Calculated properties

Formula  Symmetry  System  Functional  Result
Al1 Sb1  F4̄3m, cubic  recoil event initiated on the aluminum sublattice, bonded to 4 Sb, 144-atom cell at 0 K, kicked along [0.34 0.92 -1], 49° from pointing at a bonded neighbour, on a line that passes 1.1 Å from the Al atom 4.2 Å ahead, one trajectory after a recoil of 7.57 eV  r²SCAN molecular dynamics  instantaneous KE of the primary recoil (t = 4.38 fs) 7.22 eV; instantaneous KE of the primary recoil (t = 5.94 fs) 6.96 eV; instantaneous KE of the primary recoil (t = 7.54 fs) 6.65 eV; instantaneous KE of the primary recoil (t = 10.84 fs) 5.94 eV; instantaneous KE of the primary recoil (t = 16.18 fs) 5.01 eV; instantaneous KE of the primary recoil (t = 23.86 fs) 4.62 eV
BN  F-43m  recoiling N atom, bonded to 4 B, 184-atom cell at 0 K, kicked about 3° off [-1-1-1], 3° from pointing at a bonded neighbour, on a line that passes 0.1 Å from the B atom 1.6 Å ahead, one trajectory after a recoil of 97.2 eV  r²SCAN molecular dynamics  instantaneous KE of the primary recoil (t = 25.89 fs) 4.81 eV; instantaneous KE of the primary recoil (t = 38.9 fs) 2.47 eV; instantaneous KE of the primary recoil (t = 58.43 fs) 1.62 eV; instantaneous KE of the primary recoil (t = 86.86 fs) 0.73 eV; instantaneous KE of the primary recoil (t = 129.97 fs) 0.10 eV; instantaneous KE of the primary recoil (t = 196.2 fs) 0.21 eV
Hf1 O2  -  recoil event initiated on the hafnium sublattice, monoclinic baddeleyite structure, axes a < b < c, β = 99°, bonded to 7 O, 192-atom cell at 0 K, kicked about 3° off [001], 31° from pointing at a bonded neighbour, on a line that passes 1.1 Å from the O atom 1.8 Å ahead, one trajectory after a recoil of 39.1 eV  r²SCAN molecular dynamics  instantaneous KE of the primary recoil (t = 8.18 fs) 35.52 eV; instantaneous KE of the primary recoil (t = 13.46 fs) 29.93 eV; instantaneous KE of the primary recoil (t = 18.91 fs) 24.96 eV; instantaneous KE of the primary recoil (t = 27.51 fs) 20.61 eV; instantaneous KE of the primary recoil (t = 40.96 fs) 17.40 eV; instantaneous KE of the primary recoil (t = 61.93 fs) 10.67 eV